Task: estimate the DD-PBE0 on HSE06 geometries result for a Li_{Ga} center in gallium nitride (GaN) (charge +1, spin 3/2, about Cs symmetry, nucleus: Ga with 4 N at 1.93 to 1.96 Å, 1.96 Å from the atom with the most spin, mean of 2 alike) (remark: a lower, rearranged state exists; the ground state is unsure; the isotropic part lacks core polarization).
Answer: Fermi contact term for ⁶⁹Ga -32.6 MHz and ⁶⁹Ga anisotropic hyperfine parameter b (A∥ = a + 2b) 0.66 MHz